Computed values

## NbZr2Hf3N6 [#12]
r²SCAN results
volumetric mass density: 10.66 g/cm^3
decomposition energy (negative if stable): 61 meV/atom
E_coh per atom: 7.26 eV per atom
DOS(EF): 0.29 per eV per atom

## wurtzite BeSe
r2SCAN+rVV10 results
volumetric mass density: 4.28 g/cm^3
E_coh per atom: 4.23 eV per atom
lab value: BeSe (F-43m): cohesive energy = 725 kJ/mol (heats of formation); BeSe (sphalerite, F-43m): density = 4.315 g/cm³